Simulation summary

Within PBEsol, Si: silicon with 1 C and 2 Si added, structure dfbdc1 is found to have an E − E_initial of -3.11 eV.